Computed values

r²SCAN+rVV10 gives tetragonal FrKS (P4/nmm) a V_zz at the Fr nucleus of 6.17 ×10²¹ V/m², an asymmetry parameter η of the Fr EFG tensor of 0.00, a V_zz at the K nucleus of -0.40 ×10²¹ V/m², an asymmetry parameter η of the K EFG tensor of 0.00, an absolute value of the nuclear quadrupole coupling constant of potassium of 0.589 MHz and a highest zero-field quadrupole resonance frequency of the K nuclei of 0.295 MHz.
r2SCAN meta-GGA predicts that orthorhombic La3RhPd2 (Cmmm) has a V_zz at the Rh nucleus of -1.01 ×10²¹ V/m² and an asymmetry parameter η of the Rh EFG tensor of 0.08.
r²SCAN+rVV10 gives monoclinic C10H13Cl3CoN4 (Cc) an electron mass parallel to the a-axis of 9.3 mₑ, an electron effective mass perpendicular to the ab plane of 20 mₑ and a conduction-band effective mass along b of 22 mₑ.
r²SCAN+SOC gives monoclinic C5H9N5S (P2_1/c) a r²SCAN energy gap with spin-orbit interaction of 3.66 eV.
r2SCAN meta-GGA predicts that trigonal AgTeF6 (P-31c) has an average Bader charge of Ag of 0.99 e, an average Bader charge of Te of 3.13 e and an average Bader charge of F of -0.69 e.
r2SCAN meta-GGA predicts that orthorhombic MgAu2 (Cmcm) has an Au-5d N(E_F) per eV per Au atom of 0.052.
r2SCAN meta-GGA predicts that tetragonal Sr2Pt3GaSi4 (P-4m2) has a G of 44.0 GPa, a Young's modulus of elasticity of 117 GPa, a Poisson ratio (ν) of 0.33, a ρ of 8.46 g/cm³, a B of 116 GPa and a universal anisotropy index (5G_V/G_R + K_V/K_R − 6) of 0.24.
r2SCAN meta-GGA predicts that monoclinic Ba2PdIn2 (C2/m) has a plasma frequency of 2.80 eV, a root mean square (RMS) electron velocity on the Fermi surface of 3.62 ×10⁵ m/s, a ρλ of 25.9 ×10⁻¹⁶ Ω m², a minimum plasma frequency of 1.72 eV, a highest plasma frequency ω_p in any direction of 3.86 eV and a best-axis ρλ of 14.3 ×10⁻¹⁶ Ω m².
HSE06 hybrid DFT predicts that rhombohedral Na2MoCl6 (R-3) has a max. abs. magnetic moment per Mo atom (within atomic spheres) of 1.41 μB.
r2SCAN meta-GGA gives Cs2LiRh3F12 (R-3m) an atomic volume of 15.4 A^3/atom.
r2SCAN meta-GGA gives orthorhombic Y5ScMg6 (Cmmm) a Sc magnetic moment of 0.24 μB.
r²SCAN+rVV10 gives tetragonal AcOI (P4/nmm) a V_zz at the I nucleus of -3.85 ×10²¹ V/m², an asymmetry parameter η of the I EFG tensor of 0.00, an absolute value of the nuclear quadrupole coupling constant of iodine of 64.1 MHz and a highest zero-field quadrupole resonance frequency of the I nuclei of 19.2 MHz.
r2SCAN meta-GGA predicts that orthorhombic Cu2GaAl (Pmmn) has an imaginary dielectric function ε_2 (interband only) at 3 eV of 16 and an imaginary dielectric function ε_2 (interband only) at 5 eV of 7.0.
r²SCAN+U predicts that orthorhombic NiTeO4 (Imma) has a density-of-states mass of conduction electrons of 0.59 mₑ, a conduction-band effective DOS at room temperature of 1.1e+19 cm^-3, an energy difference from the first conduction band to the next with the same spin of 0.91 eV, a hole effective mass m_p* of 3.2 mₑ, a hole density-of-states effective mass of 8.3 mₑ and a VB effective density of states at room temperature of 6e+20 cm^-3.
r²SCAN+rVV10 predicts that RbK3Na2I6 (C2/m) has a V_zz at the Rb nucleus of -1.46 ×10²¹ V/m², an asymmetry parameter η of the Rb EFG tensor of 0.44, an absolute value of the nuclear quadrupole coupling constant of rubidium of 4.70 MHz, a highest zero-field quadrupole resonance frequency of the Rb nuclei of 2.43 MHz, a V_zz at the Na nucleus of 0.097 ×10²¹ V/m² and an asymmetry parameter η of the Na EFG tensor of 0.63.
r2SCAN meta-GGA predicts that monoclinic Sr2Au7In2 (C2/m) has a Sr-4d N(E_F) per eV per Sr atom of 0.40, an Au-5d N(E_F) per eV per Au atom of 0.069, an In-5s N(E_F) per eV per In atom of 0.089 and an In-5p N(E_F) per eV per In atom of 0.48.
HSE06 hybrid DFT gives monoclinic Tl3TmSc2Te6 (C2/m) (remark: 4f levels left out) a calculated minimum direct band gap of 1.15 eV.
GW (G₀W₀@r²SCAN) gives hexagonal Nd(OH)3 (remark: 4f levels left out) a calculated minimum direct band gap of 6.53 eV, a quasiparticle weight at the valence band maximum of 0.79 and a QP weight at the CBM of 0.86.
r2SCAN meta-GGA predicts that tetragonal CaF2 (P4_2/mnm) has a pressure coefficient of the band gap dE_g/dP of 57.0 meV/GPa, a calculated band gap volume deformation potential of -4.01 eV, a calculated slope of the minimum direct gap vs. ln(V/V_0) of -4.01 eV and a B of 70.4 GPa. In experiments on CaF2 (phase not stated), the bulk modulus is 83.1 GPa (293 K, cubic, from single-crystal elastic constants).
r²SCAN+rVV10 predicts that triclinic C14H20N6NiS4 (P-1) has an occupation n_1s per H atom of 0.6, a VBM-referenced center of mass of the occupied H 1s partial DOS of -6.61 eV, an occupation n_3p per S atom of 4.3 and a VBM-referenced center of mass of the occupied S 3p partial DOS of -3.55 eV.
r2SCAN meta-GGA predicts that the 99Ru Mössbauer spectrum of orthorhombic RuIr2Ga3 (Cmmm) has a Ru isomer shift relative to Ru metal of -0.64 mm/s.
r2SCAN meta-GGA gives tetragonal CrMn2Zn (P4/mmm) a V_zz at the Cr nucleus of -1.04 ×10²¹ V/m², an asymmetry parameter η of the Cr EFG tensor of 0.00, an absolute value of the nuclear quadrupole coupling constant of chromium of 3.79 MHz, a highest zero-field quadrupole resonance frequency of the Cr nuclei of 1.89 MHz, a V_zz at the Mn nucleus of -0.80 ×10²¹ V/m² and an asymmetry parameter η of the Mn EFG tensor of 0.00.
r²SCAN+U shifted to the HSE06 gap gives triclinic Cs4Ni3O6 (P-1) a calculated excess of the optical onset over the energy gap of 0.13 eV, a photon energy at which the direct absorption coefficient reaches 10 μm⁻¹ of 2.45 eV, an α_dir(589 nm) of 0.00 per μm and a photovoltaic efficiency limit of a 0.5 μm film from direct optical transitions of 15.6 %.
r2SCAN meta-GGA predicts that orthorhombic Co4NiPt3 (Immm) has a Co-projected spin moment magnitude from a calculation with spin-orbit coupling of 2.08 μB, a Ni-projected spin moment magnitude from a calculation with spin-orbit coupling of 0.88 μB, a Pt-projected spin moment magnitude from a calculation with spin-orbit coupling of 0.34 μB and a net spin moment μ_S from a spin-orbit calculation of 9.59 μB per formula unit.